Calculated properties

Mo5VSi2 (P-4m2, tetragonal) by r2SCAN -> ρ 8.516 g/cm^3, average nearest-neighbor distance 2.484 Å, lattice parameter a 4.881 Å, unit cell dimension c 4.803 Å, mean distance d_avg of the 12 nearest atoms from the Si site 2.714 Å
Sn4NiGdGe2 (R-3m, rhombohedral) by PBEsol -> ρ 7.543 g/cm^3, average nearest-neighbor distance 2.750 Å, lattice parameter a 4.604 Å, unit cell dimension c 30.08 Å, mean radius of the first coordination shell around the tin site 2.927 Å